{"compound": "α-cristobalite SiO2(101) with 4.9 single silanols per nm²", "system": "etch step (*O)SiF(CH3)2 + HF(g) + NH3(g) → *OH + NH3(g) + SiF2(CH3)2(g) (HF breaking the last Si-O back bond, with NH3 as the proton's relay), 1.63 nm² cell", "method": "HSE06-D3(BJ)//r²SCAN+rVV10 with a ωB97M-V cluster correction", "remark": "not checked against measurements; a proton is already shared or passed in the adsorbed state", "energy of co-adsorption of both molecules prior to reaction (exothermic negative) [eV]": -1.72}
{"compound": "amorphous Si3N4 surface terminated with 4.3 NH2 and 4.3 NH per nm²", "system": "etch step (*N)3SiF + HF(g) + H2O(g) → (*N)2SiF2 + *NH + H2O(g) (HF breaking the Si-N back bond, with H2O as the proton's relay), Si site, starting coordination 1 F (1.61 Å) + 3 N (1.74, 1.74, 1.75 Å), rupture of the 1.74 Å bond, lateral cell area 1.16 nm²", "method": "rev-vdW-DF2//r²SCAN+rVV10", "remark": "not checked against measurements; one patch of a glass that a learned potential made; one site of one small amorphous model; the surface is metastable, as it has a lower form", "energy of co-adsorption of both molecules prior to reaction (exothermic negative) [eV]": -1.53}